HSE06 (partly with r2SCAN force constants) + T-matrix and Boltzmann transport gives B on Hf's site in monoclinic HfO2 (P21/c) (charge +3, B relaxed off the site, like an interstitial beside a vacancy, no free-carrier scattering, 1e20 defects/cm³, averaged over directions) (remark: the same calculation in r2SCAN missed its lab check on dopants that give free carriers; the defect's scattering is probably a little low; the host's anharmonic force constants fit less well than usual) a kL (T = 300 K, boundary scattering length 20 nm) of 4.15 W/(m·K), a kL (T = 300 K, boundary scattering length 100 nm) of 5.85 W/(m·K) and a kL (T = 300 K, boundary scattering length 1000 nm) of 7.91 W/(m·K). r2SCAN + T-matrix and Boltzmann transport predicts that interstitial B in diamond cubic Si (Fd-3m) (charge -1, no free-carrier scattering) (remark: this method missed its lab check on dopants that give free carriers; rough, as its electronic state depends on the k-points) has a kL (300 K, defect conc. 1e17 cm⁻³) of 164 W/(m·K), a phonon thermal conductivity at 300 K and a defect density of 1 × 10¹⁸ cm⁻³ of 161 W/(m·K), a kL (300 K, defect conc. 1e19 cm⁻³) of 136 W/(m·K) and a κ_latt(300 K) at a defect concentration of 1×10²⁰ cm⁻³ of 73.8 W/(m·K). HSE06 (partly with r2SCAN force constants) + T-matrix and Boltzmann transport predicts that the Al_Ga defect in indium gallium zinc oxide (R3m, #160) (modeled as ordered, uncharged defects at 1E20/cm³) (remark: the same calculation in r2SCAN missed its lab check; the real, disordered material conducts heat much less well) has a κph(300 K) along c of 17.6 W/(m·K). HSE06 (partly with r2SCAN force constants) + T-matrix and Boltzmann transport predicts that Pb on In's site in bixbyite In2O3 (Ia-3) (C2-symmetric In site, charge +1, no free-carrier scattering, 1e20 defects/cm³) (remark: the same calculation in r2SCAN missed its lab check on dopants that give free carriers) has a lattice thermal conductivity at 300 K with defect scattering from the mass difference only of 11.8 W/(m·K). r2SCAN + T-matrix and Boltzmann transport predicts that interstitial P in β-Si3N4 (P63/m) (charge +2, 1 unpaired electron, no free-carrier scattering, 1e20 defects/cm³) (remark: this method missed its lab check on dopants that give free carriers; the defect's scattering is probably a little low; leaves out scattering by the defect's spin or reorientation; this method makes the pure crystal's conductivity far too high) has a phonon thermal conductivity normal to the c-axis at 300 K of 77.5 W/(m·K) and a κph(300 K) along c of 153 W/(m·K). r2SCAN + T-matrix and Boltzmann transport predicts that the Ta_Ge defect in germanium (1E20 defects/cm3 of charge +1, Ta shifted off its lattice site (interstitial-like, adjacent vacancy), phonon scattering by carriers not included) (remark: this method missed its lab check on dopants that give free carriers) has a kL (T = 300 K, boundary scattering length 20 nm) of 5.05 W/(m·K), a kL (T = 300 K, boundary scattering length 100 nm) of 8.17 W/(m·K) and a kL (T = 300 K, boundary scattering length 1000 nm) of 13.4 W/(m·K). PBEsol (partly with r2SCAN force constants) + T-matrix and Boltzmann transport predicts that Ni on Ga's site in beta-Ga2O3 (C2/m) (octahedral Ga site, charge +1, no free-carrier scattering, averaged over directions) (remark: the same calculation in r2SCAN missed its lab check on dopants that give free carriers; the defect's scattering is probably a little low; the change in the bonds probably reaches beyond the atoms calculated) has a kL (300 K, defect conc. 1e17 cm⁻³) of 17.0 W/(m·K), a phonon thermal conductivity at 300 K and a defect density of 1 × 10¹⁸ cm⁻³ of 17.0 W/(m·K), a kL (300 K, defect conc. 1e19 cm⁻³) of 16.8 W/(m·K), a κ_latt(300 K) at a defect concentration of 1×10²⁰ cm⁻³ of 15.8 W/(m·K) and a lattice part of the thermal conductivity at 300 K with 1 × 10²¹ defects per cm³ of 11.3 W/(m·K). PBEsol (partly with r2SCAN force constants) + T-matrix and Boltzmann transport gives the Ca_C defect in 4H-silicon carbide (4H, Ca on the C(h) site, relaxed off-center, q = +3, 1 unpaired electron, 1×10²⁰ cm⁻³, no free-carrier scattering) (remark: the same calculation in r2SCAN missed its lab check on dopants that give free carriers; the defect's scattering is probably a little low; leaves out scattering by the defect's spin or reorientation; may not be converged in the phonon mesh; rough, as its electronic state depends on the k-points) a phonon thermal conductivity normal to the c-axis at 300 K of 132 W/(m·K) and a κph(300 K) along c of 122 W/(m·K). HSE06 (partly with r2SCAN force constants) + T-matrix and Boltzmann transport gives Sn on As's site in zinc-blende InAs (F-43m) (charge +1, 2 unpaired electrons, no free-carrier scattering, 1e20 defects/cm³) (remark: the same calculation in r2SCAN missed its lab check on dopants that give free carriers; the defect's scattering is probably a little low; leaves out scattering by the defect's spin or reorientation; rough, as its electronic state depends on the k-points) a kL (T = 300 K, boundary scattering length 20 nm) of 2.45 W/(m·K), a kL (T = 300 K, boundary scattering length 100 nm) of 4.46 W/(m·K) and a kL (T = 300 K, boundary scattering length 1000 nm) of 7.91 W/(m·K). HSE06 (partly with r2SCAN force constants) + T-matrix and Boltzmann transport gives Co on B's site in BN (F-43m) (neutral, 2 unpaired electrons) (remark: the same calculation in r2SCAN missed its lab check; leaves out scattering by the defect's spin or reorientation; rough, as its electronic state depends on the k-points; the force constants are rough) a kL (300 K, defect conc. 1e17 cm⁻³) of 898 W/(m·K), a phonon thermal conductivity at 300 K and a defect density of 1 × 10¹⁸ cm⁻³ of 849 W/(m·K), a kL (300 K, defect conc. 1e19 cm⁻³) of 634 W/(m·K) and a κ_latt(300 K) at a defect concentration of 1×10²⁰ cm⁻³ of 274 W/(m·K). r2SCAN + T-matrix and Boltzmann transport predicts that the Pt_i defect in gallium arsenide (neutral, defect concentration 1 × 10²⁰ cm⁻³) (remark: this method missed its lab check; rough, as an atom is too loosely held to be harmonic) has a kL (T = 300 K, boundary scattering length 20 nm) of 5.06 W/(m·K), a kL (T = 300 K, boundary scattering length 100 nm) of 8.87 W/(m·K) and a kL (T = 300 K, boundary scattering length 1000 nm) of 12.8 W/(m·K). PBEsol (partly with r2SCAN force constants) + T-matrix and Boltzmann transport gives the Ca_C defect in carbon (Fd-3m, #227) (zero net charge) (remark: the same calculation in r2SCAN missed its lab check; rough, as its electronic state depends on the k-points; the force constants are rough; sensitive to a small gap between the defect's levels) a kL (300 K, defect conc. 1e17 cm⁻³) of 2290 W/(m·K), a phonon thermal conductivity at 300 K and a defect density of 1 × 10¹⁸ cm⁻³ of 2120 W/(m·K), a kL (300 K, defect conc. 1e19 cm⁻³) of 1370 W/(m·K) and a κ_latt(300 K) at a defect concentration of 1×10²⁰ cm⁻³ of 473 W/(m·K).